Simulation summary

According to r2SCAN+SOC, lanthanum substituting for scandium in K₂ScRuO₆ [Fm-3m] (substitution level 1/4) has a D(E) averaged from about 0.4 eV below to about 0.4 eV above E_F of 0.415 states/eV per atom.

At the DFT-PBEsol level, zinc substituting for palladium in RhCoPd₂As₂ [P-4m2] (substitution level 1/8) shows a D(E) averaged from about 0.4 eV below to about 0.4 eV above E_F of 0.397 states/eV per atom.

At the SCAN+rVV10 level, bismuth substituting for antimony in filled skutterudite SrRu₄Sb₁₂ (substitution level 1/24) shows a D(E) averaged from about 0.4 eV below to about 0.4 eV above E_F of 0.624 states/eV per atom.

At the r2SCAN+SOC level, hydrogen substituting for nitrogen (site 1 of 2) in Nb₃CN₂ [P2₁] (substitution level 1/8) shows a D(E) averaged from about 0.4 eV below to about 0.4 eV above E_F of 0.344 states/eV per atom.

According to DFT (r2SCAN), Mg14YSc [P4/mmm] has a D(E) averaged from about 0.4 eV below to about 0.4 eV above E_F of 0.479 states/eV per atom.

At the TM level, Ti₂Mo₂SeTe₇ [P3m1] shows a D(E) averaged from about 0.4 eV below to about 0.4 eV above E_F of 0.392 states/eV per atom.

According to mBEEF, NaCl-type ytterbium phosphide has a D(E) averaged from about 0.4 eV below to about 0.4 eV above E_F of 0.059 states/eV per atom.

At the rMS-RPBEl level, Co₅Ag₃ [P3m1] shows a D(E) averaged from about 0.4 eV below to about 0.4 eV above E_F of 0.767 states/eV per atom, a spin polarization near E_F of -62.66 % and a highest spin moment of any atom of 1.978 Bohr magnetons.